formula; symmetry; case; method; remark; oxygen-17 quadrupole coupling constant (QCC) [MHz]; site spin magnetisation (Voronoi-cell integration) [electrons]
β-Ga2O3; -; complex formed by a S dopant on an O site and a S dopant on an O site, charge +1, spin 1/2, on the O site with 3 Ga at a mean 1.91 Å and the O site with 3 Ga at a mean 1.91 Å, about Ci symmetry, nucleus: O with 4 Ga at 1.87 to 2.12 Å, 2.88 Å from the atom with the most spin, mean of 2 alike; r2SCAN on HSE06 geometries; this charge is never the stable one; -1.81; 0.016
α-quartz SiO2; #154; complex formed by a H interstitial defect and a S dopant on an O site, charge 0, spin 1/2, about C1 symmetry, nucleus: O with 2 Si at 1.60 to 1.61 Å, 2.4 Å from the atom with the most spin; r2SCAN on HSE06 geometries; this charge is never the stable one; -5.37; 0.023